Simulation summary

Q: What does LAK on r2SCAN geometries give for an In atom (bonded to 6 O; to 7 O without the defect; 2.45 Å from the defect) at interstitial H (charge +1; as a hydroxyl; nearest metals Zn at 2.3 Å, Zn at 2.4 Å, In at 2.5 Å, Zn at 2.5 Å and Zn at 2.6 Å) in non-crystalline In-Zn oxide of metal composition In:Zn = 1:2 (remark: such values missed their lab check, which had only other elements; a learned potential made the glass)?
A: The quadrupole coupling C_Q of ¹¹⁵In is -140 MHz.

Task: estimate the LAK on r2SCAN geometries result for an In atom (bonded to 5 O and 1 H; to 5 O without the defect; 1.95 Å from the defect) at interstitial H (charge -1; as H on metal; nearest metals In at 1.9 Å, In at 2.0 Å, Zn at 2.3 Å, Zn at 2.8 Å and In at 3.2 Å) in non-crystalline In–Ga–Zn oxide with [In]:[Ga]:[Zn] = 3:1:2 (remark: such values missed their lab check, which had only other elements; a learned potential made the glass; usually not the lowest form at this charge).
Answer: quadrupole coupling C_Q of ¹¹⁵In 231 MHz